First-principles data

Crystal  Space group  Case  Method  Remark  ΔE_sub [eV]
NbW3S2Se6  No. 44  Ga replacing W (Ga_W) (next to 6 Se), on 1 of 6 sublattice sites  rVV10  -  3.19
NiZnAs  F-43m  Co substituting for Ni, 1 in 8  TM  doubtful: the cell isn't fully relaxed  0.50
Y6PtTe3S2  No. 12  Se replacing Te (Se_Te) (site 1 of 2), on 1 of 12 sublattice sites  DFT (r2SCAN)  -  -0.82
Sr2AuGe3  Fmmm  Cd substituting for Au, 1 in 4  DFT (r2SCAN)  -  1.21
Au4In2SnSb  No. 139  Pb replacing Sn (Pb_Sn), on 1 of 4 sublattice sites  DFT (PBEsol)  -  0.37
CuGePSe  No. 160  Bi replacing Se (Bi_Se), on 1 of 13 sublattice sites  DFT (r2SCAN)  -  2.16
2H graphite (C)  -  substitutional Be (Be_C) (site 1 of 2), on 1 of 48 sublattice sites  DFT (LDA)  doubtful: it includes the strain energy of another functional's geometry  5.60
Ba2RhAgN  P4/mmm  O substituting for N, 1 in 6  DFT (PBEsol)  -  -2.36